Computed values

* La3ZnIn2 (P4/mmm), (110) surface, 10.6 Å film: r²SCAN work function 2.93 eV
* Tm, (001) film, about 8 Å thick, with La for the outermost Tm: PBEsol work function 2.95 eV
* PdAgZn2 (Fm-3m), (110) surface, 4.3 Å film: rev-vdW-DF2 work function 4.43 eV
* Au1 Ca1 In1 Mg1, (110) surface slab, about 12 Å thick (on the ordered crystal's own axes), with Cd for the outermost In: optB88-vdW work function 3.96 eV